Calculated properties

## Pca2₁ Hf₀.₅Zr₀.₅O₂ with 6.25% Ga on cation sites, compensated by vacancies on 1.56% of O sites, (001) film, 0% biaxial strain, Hf₁₅Zr₁₅Ga₂O₆₃ SQS cell, homogeneous polarization switching with polar and spacer layers interchanged
HSE06 on r²SCAN+rVV10 geometries results
theoretical energy band gap (at the transition state): 5.21 eV

## polar orthorhombic (Pca21) ZrO₂ with Al on 12.5% of the cation sites and Ta on 12.5% of the cation sites, no applied stress, one SQS realization with cell contents Zr₂₄Al₄Ta₄O₆₄
HSE06 on r²SCAN+rVV10 geometries results
remark: not checked against measurements
theoretical energy band gap (counting any defect levels): 5.20 eV

## 12.5 cat.% Y-doped tetragonal (P42/nmc) ZrO₂ with charge-compensating vacancies on 3.12% of the oxygen sites and the dopants filling consecutive cation planes perpendicular to the c axis of the polar phase, no external stress, supercell composition Zr₂₈Y₄O₆₂
HSE06 on r²SCAN+rVV10 geometries results
remark: not checked against measurements
theoretical energy band gap (counting any defect levels): 5.60 eV

## antipolar Pbca phase of HfO₂ with 6.25% of the cations replaced by Al, another 3.12% by Ce and 1.56% of the O atoms removed for charge compensation, no applied stress, one SQS realization with cell contents Hf₂₉Al₂CeO₆₃
DFT-PBEsol results
remark: not checked against measurements
theoretical energy band gap (counting any defect levels): 2.03 eV

## antipolar orthorhombic (Pbca) Hf₀.₅Zr₀.₅O₂ doped with 18.8 cat.% Dy, charge-compensated by oxygen vacancies on 4.69% of the O sites, no applied stress, one SQS realization with cell contents Hf₁₃Zr₁₃Dy₆O₆₁
DFT (LDA) results
remark: not checked against measurements; the antipolar phase is strongly distorted; a more distorted form of the stress-free antipolar phase is lower; 4f levels left out
theoretical energy band gap (counting any defect levels): 3.72 eV

## Cd-doped monoclinic ZrO₂ (P21/c) with Cd on 6.25% of cation sites and charge-compensating vacancies on 3.12% of O sites, no applied stress, one SQS realization with cell contents Zr₃₀Cd₂O₆₂
hybrid DFT (HSE06) results
remark: not checked against measurements
theoretical energy band gap (counting any defect levels): 4.79 eV

## Pca21-phase HfO₂ doped with 6.25% La and 6.25% Al (cation-site basis) and containing 3.12% compensating O vacancies (O-site basis), no applied stress, one SQS realization with cell contents Hf₂₈La₂Al₂O₆₂
DFT-PBEsol results
remark: not checked against measurements; the polar phase is strongly distorted
theoretical energy band gap (counting any defect levels): 3.67 eV

## rutile TiO2, (110) film strained 25% of the way to the lattice of WO2, space group Imma
DD-PBE0 on r²SCAN+rVV10 geometries results
remark: not checked against measurements
theoretical energy band gap: 3.09 eV

## polar orthorhombic (Pca21) HfO2 with Sr on 3.12% of the cation sites and compensating vacancies on 1.56% of the O sites, stress-free, one quasi-random Hf31SrO63 cell
HSE06 on r²SCAN+rVV10 geometries results
remark: not checked against measurements
theoretical energy band gap (counting any defect levels): 5.29 eV

## Pca2₁ Hf₀.₅Zr₀.₅O₂ with 6.25% Gd on cation sites, compensated by vacancies on 1.56% of O sites, in-plane lattice fixed to the polar phase's (111) plane at +1% biaxial strain, most stable orientation of this phase, one Hf₁₅Zr₁₅Gd₂O₆₃ special quasirandom structure
HSE06 on r²SCAN+rVV10 geometries results
remark: not checked against measurements; 4f levels left out
theoretical energy band gap (counting any defect levels): 4.89 eV

## AlN, layered hexagonal, buckling suppressed by constraint, Lu dopant on 33.3% of cation sites, 0% biaxial strain relative to the wurtzite phase's (0001) plane, one Al₃₂Lu₁₆N₄₈ SQS cell
HSE06 on r²SCAN+rVV10 geometries results
remark: this method missed its lab check
theoretical energy band gap (counting any defect levels): 2.56 eV

## (Ca, Si)-codoped w-AlN with Ca on 4.17% and Si on 4.17% of cation sites, unstressed, one Al₄₄Ca₂Si₂N₄₈ SQS, uniform polarity inversion across the flat-layer hexagonal state
HSE06 on r²SCAN+rVV10 geometries results
theoretical energy band gap (at the transition state): 4.28 eV

## HfO₂:Sn (6.25 cat%) in the monoclinic P21/c phase, in-plane lattice fixed to the polar phase's (111) plane at 0% biaxial strain, most stable orientation of this phase, one Hf₃₀Sn₂O₆₄ special quasirandom structure
HSE06 on r²SCAN+rVV10 geometries results
remark: not checked against measurements; the monoclinic phase is strongly distorted
theoretical energy band gap (counting any defect levels): 5.79 eV

## Ce-doped polar orthorhombic (Pca2_1) HfO₂ with Ce on 6.25% of cation sites, the dopants filling adjacent cation planes normal to the polar phase's c axis in turn, homogeneous switching via polar/spacer layer exchange, stress-free Hf₃₀Ce₂O₆₄ cell
HSE06 on r²SCAN+rVV10 geometries results
remark: another path to the same state is lower
theoretical energy band gap (at the transition state): 4.17 eV

## anatase SnO2, stress-free, space group I41/amd
HSE06 on r²SCAN+rVV10 geometries results
remark: not checked against measurements
theoretical energy band gap: 3.45 eV

## wurtzite-structure GaN with 41.7% of its cation sites occupied by Sc, (0001) thin film under -2% biaxial strain, one quasirandom Ga₂₈Sc₂₀N₄₈ supercell
HSE06 on r²SCAN+rVV10 geometries results
remark: this method missed its lab check
theoretical energy band gap (counting any defect levels): 4.04 eV

## (Li, Si)-codoped w-AlN with Li on 2.08% and Si on 4.17% of cation sites, no applied stress, one SQS realization with cell contents Al₄₅Si₂LiN₄₈
DFT (LDA) results
remark: the same calculation in HSE06 missed its lab check
theoretical energy band gap (counting any defect levels): 3.59 eV

## rock salt Al0.75Sc0.25N with Ca on 18.8% of the cation sites and compensating vacancies on 6.25% of the N sites, stress-free, one quasi-random Al27Sc12Ca9N45 cell
HSE06 on r²SCAN+rVV10 geometries results
remark: this method missed its lab check
theoretical energy band gap (counting any defect levels): 2.11 eV

## polar Pca2₁ phase of HfO₂ with 12.5 cat.% Ti, (111) thin film under -2% biaxial strain, one quasirandom Hf₂₈Ti₄O₆₄ supercell
HSE06 on r²SCAN+rVV10 geometries results
remark: not checked against measurements
theoretical energy band gap (counting any defect levels): 4.69 eV

## tetragonal (P42/nmc) ZrO₂:Sb with Sb at a cation-site fraction of 6.25% and compensating V_O at an O-site fraction of 1.56%, no applied stress, one SQS realization with cell contents Zr₃₀Sb₂O₆₃
HSE06 on r²SCAN+rVV10 geometries results
remark: not checked against measurements
theoretical energy band gap (counting any defect levels): 4.06 eV

## Pca21-phase ZrO₂ doped with 3.12% Y and 3.12% Sc (cation-site basis) and containing 1.56% compensating O vacancies (O-site basis), cell relaxed to zero stress, single Zr₃₀YScO₆₃ SQS, all units switched together through Pbcm, oxygen penetrating the cation planes
HSE06 on r²SCAN+rVV10 geometries results
theoretical energy band gap (at the transition state): 4.76 eV

## Pca2₁ HfO₂ with 3.12% Mg on cation sites, compensated by vacancies on 1.56% of O sites, in-plane lattice fixed to the polar phase's (001) plane at 0% biaxial strain, most stable orientation of this phase, one Hf₃₁MgO₆₃ special quasirandom structure
HSE06 on r²SCAN+rVV10 geometries results
remark: not checked against measurements
theoretical energy band gap (counting any defect levels): 5.37 eV

## zinc blende GaN with Zn on 6.25% of the cation sites and Mo on 2.08% of the cation sites, stress-free, one quasi-random Ga44Zn3MoN48 cell
DFT (r2SCAN) results
remark: the same calculation in HSE06 missed its lab check
theoretical energy band gap (counting any defect levels): 1.43 eV

## Sr-doped ferroelectric ZrO₂ (Pca21, 6.25% cation substitution, 3.12% of O sites vacant for charge compensation) with dopants filling adjacent (001) cation planes one after another, no external stress, supercell composition Zr₃₀Sr₂O₆₂
HSE06 on r²SCAN+rVV10 geometries results
remark: not checked against measurements
theoretical energy band gap (counting any defect levels): 5.14 eV